Calculated properties

monoclinic KB5O7(OH)2·H2O (P21/c, No. 14) / r2SCAN+rVV10 / field gradient Vzz (K) 1.03 ×10²¹ V/m² / field gradient's asymmetry (K) 0.27 / quadrupole coupling size (K) 1.50 MHz / highest NQR line (K) 0.761 MHz
monoclinic Cu6Pt2Mn (C2/m, No. 12) / r²SCAN / volume 12.7 Å³ per atom